Simulation summary

Calculations on SrMg<sub>2</sub>F<sub>6</sub>(11-20) in #162 (7.9 Å thick) with DFT (PBEsol) yield a surface energy per unit area of 0.69 J/m^2.
Calculations on ordered Mg<sub>0.25</sub>Cd<sub>0.5</sub>Hg<sub>0.25</sub>Te(11-20) in #160 (4.6 Å thick) with PET-OMat-S (machine-learned potential) yield a surface energy per unit area of 0.16 J/m^2.